First-principles data

CuGaV2 (space group Pmmm) was studied in HSE06 hybrid DFT, where its computed band gap equals 0.0 eV.
Within DD-RSH-CAM, Ba2CdO3 (space group P-3m1) is found to have a computed band gap of 4.0 eV.